DFT results

Within r2SCAN, the HgLi<sub>2</sub>Se<sub>4</sub>Si (100) surface (space group I-42m) (11.4 Å thick layer) is found to have an EA of 3.7 eV.
Within PBEsol, Ag<sub>4</sub>GaSb<sub>2</sub>Sn (space group Pmm2) is found to have a density of electronic states g(E) within roughly 0.4 eV on either side of the Fermi level of 0.334 states/eV per atom.